Simulation summary

Calculations on an interstitial nitrogen atom (N_i) in bixbyite Sc2O3 with hybrid DFT (HSE06) yield a shortest N–O bond length, q = +3 of 1.26 Å, a shortest N–O bond length, q = +2 of 1.35 Å, a shortest N–O bond length, q = +1 of 1.44 Å, a shortest N–O bond length, q = 0 of 1.33 Å and a shortest N–O bond length, q = -1 of 1.43 Å.